Simulation summary

We ran r2SCAN+DMFT at 600 K, paramagnetic on η-Mn3N2 and found that its largest instantaneous local magnetic moment along one axis from DMFT is 3.83 μ_B, its largest screened local moment along one axis from paramagnetic DMFT is 3.65 μ_B and its E_g (DMFT, paramagnetic) is 0.0 eV.

We ran r2SCAN+rVV10 on Li2PdGa (F-43m, no. 216) and found that its shear elastic modulus is 32 GPa and its Young modulus is 84 GPa.

We ran diffusion Monte Carlo on cohesion (with LDA's fixed nodes) on fluoborite (Mg3(BO3)F3) and found that its E_coh (DMC) is 5.52 eV atom⁻¹.

We ran r2SCAN on Y2FeAl3 (R-3m, no. 166) and found that its volume is 19.4 Å³/atom.